r2SCAN run on Ag2AuZn (I4/mmm) finished: volume-normalised absorption cross-section of a small spherical particle in water over 400–700 nm = 29 μm²/μm³, volume-normalised absorption cross-section of a small spherical particle in water over 700–1350 nm = 0.93 μm²/μm³